Hg2Zn4S3Se3 (P3m1) (-2% uniaxial strain along [0001]) was studied in HSE06 hybrid DFT, where its lattice constant a equals 4.069 Å, its lattice constant c equals 19.49 Å, its density equals 5.917 g/cm³, its mean distance to the nearest neighbour equals 2.403 Å, its shortest distance from Zn to its first shell of neighbours equals 2.321 Å and its longest distance from Zn to its first shell of neighbours equals 2.477 Å.